| Compound | Space group | Theory | Result |
|---|---|---|---|
| monoclinic Cl2 La3 Si3 | C2/m, No. 12 | r²SCAN+rVV10 | Si–Si nearest-neighbor distance 2.37 angstrom; shortest La–Cl bond length 2.88 angstrom |
| monoclinic Na4Sn3F10 (sodium tin fluoride) | C2/c, No. 15 | r2SCAN | electron effective mass at 14° from the c axis 1.3 mₑ; electron mass in a direction 14° away from the perpendicular to the b–c plane 4.5 mₑ; electron effective mass along the b axis 5.4 mₑ |